First-principles data

| Crystal | Space group | System | Functional | Result | measured |
|---|---|---|---|---|---|
| K4BaP2 | R3m, #160 | - | r2SCAN+rVV10 | volume 33 Å³ per atom | - |
| cubic perovskite CsMgF3 | - | - | DD-r2SCANH with spin-orbit coupling | excess of the least direct gap over the band gap by DD-r2SCANH 0.05 eV | - |
| NbTe | Fm-3m, #225 | - | DFT-LDA | theoretical band gap 0.0 eV | - |
| Ta2RuB2 | P4/mbm, #127 | - | r²SCAN | formation energy -0.7 eV per atom | - |
| Lu3BC3 | P4/mmm | - | r2SCAN+rVV10 | density 9.89 g/cm³; energy above competing phases 6 meV/atom; cohesive energy 6.83 eV/atom; states at Fermi level 0.25 per eV per atom | - |
| cubic perovskite SrGeO3 | - | - | a calculation of effective masses (r2SCAN on HSE06's structure, without spin-orbit coupling) | mean hole mass 1.71 mₑ; density-of-states mass of the electrons 0.19 mₑ; electron mass in the lightest direction 0.19 mₑ; electron mass in the heaviest direction 0.19 mₑ; electrons' distance to the next band at their edge 5.00 eV; density-of-states mass of the holes 4.73 mₑ | - |
| TlGeCl3 | R-3, #148 | - | GGA-PBE | magnetic moment 0.0 μB per atom | - |
| BaPtSn | P-6m2, #187 | - | r²SCAN | density 8.28 g/cm³; cohesive energy 4.50 eV/atom; states at Fermi level 0.866 per eV per atom | - |
| Ba8HfSn7O24 | R-3m, #166 | - | r²SCAN | electron effective mass 0.28 electron masses | - |
| YBi2O4I | P4/mmm, #123 | - | r2SCAN+D4 | density 7.92 g/cm³; energy above competing phases -63 meV/atom | - |
| Tc5ZnGa3Si6 | P-1, #2 | - | HSE | theoretical least direct gap 1.14 eV | - |
| RbSc5Te8 | C2/m, #12 | - | r2SCAN+rVV10 | lowest optical vibration at Γ 33 cm⁻¹; highest vibration at Γ, with the longitudinal shift 274 cm⁻¹ | - |
| Ra2IrH4 | I4/mmm, #139 | - | r²SCAN | theoretical band gap 0.0 eV | - |
| Ac4PdTl12 | Im-3m, #229 | - | r²SCAN | formation energy -0.4 eV per atom | - |
| NbBeGe | P6_3/mmc, #194 | - | r²SCAN | volume 14 Å³ per atom | - |
| CaBe2Ge2-type LaIr2Si2 | - | - | r²SCAN | magnetic moment 0.0 μB per atom | - |
| GeClF | P2_1/c, #14 | - | r2SCAN+rVV10 | highest vibration at Γ, without the longitudinal shift 451 cm⁻¹; strongest Raman line between 120 and 400 cm⁻¹ 300 cm⁻¹; scattering efficiency of the strongest Raman line between 120 and 400 cm⁻¹ 609.4 10⁻⁹ per cm and steradian; scattering efficiency of all the Raman lines between 120 and 400 cm⁻¹, longitudinal ones aside 1066.1 10⁻⁹ per cm and steradian; share of the strongest Raman line between 120 and 400 cm⁻¹ in the spectrum's area 41 % | - |
| Pb3InS3I | P3m1, #156 | - | r2SCAN with spin-orbit coupling | share of the conduction edge's spins on one axis in r2SCAN 100 %; spin splitting at the conduction edge in r2SCAN 174 meV; share of the valence edge's spins on one axis in r2SCAN 50 %; spin splitting at the valence edge in r2SCAN 20 meV; Rashba coefficient of the conduction edge in r2SCAN 2.04 eV Å | - |
| BaIrAs | P6_3/mmc, #194 | - | r2SCAN+rVV10 | density 8.95 g/cm³; energy above competing phases 161 meV/atom; cohesive energy 5.05 eV/atom; states at Fermi level 0.84 per eV per atom | - |
| 2H-NaTaS2 | - | temperature: 300 | r²SCAN | lattice thermal conductivity in its best direction at 300 K by the Boltzmann equation in r2SCAN 26.07 W/(m K); lattice thermal conductivity in r2SCAN at 300 K in the worst direction 5.68 W/(m K); ratio of the lattice thermal conductivity in r2SCAN at 300 K in the best direction to that in the worst 4.6; mean lattice thermal conductivity with one isotope of each element at 300 K by the Boltzmann equation in r2SCAN 19.39 W/(m K); mean width of the phonons, as a share of their frequency, in r2SCAN at 300 K 0.8 %; share of the lattice thermal conductivity that is tunnelling between modes at 300 K by the Boltzmann equation in r2SCAN 0.0 % | - |
| Bi2TeS2 | R3m, #160 | - | r²SCAN | static dielectric constant 67 | - |
| half-Heusler ZrRuTe | - | - | r²SCAN | volume 21 Å³ per atom | - |
| Li4ZnP2 | R-3m, #166 | - | a learned potential, quasi-harmonic to first order, on a structure that the potential relaxed and DFT didn't | mean linear thermal expansion at 300 K by a learned potential 26.7 10⁻⁶/K; mean Grüneisen parameter at 300 K by a learned potential 1.70; thermal pressure coefficient at 300 K by a learned potential 4.16 MPa/K; thermal expansion along a at 300 K by a learned potential 27.7 10⁻⁶/K; thermal expansion along b at 300 K by a learned potential 27.7 10⁻⁶/K; thermal expansion along c at 300 K by a learned potential 24.5 10⁻⁶/K | - |
| rhombohedral LaFeO3 | - | - | r2SCAN+U | density 6.63 g/cm³; energy above competing phases 6 meV/atom | LaFeO3 (orthorhombic perovskite, Pbnm, Pnma): density = 6.705 g/cm³ (powder, XRD Rietveld refinement) |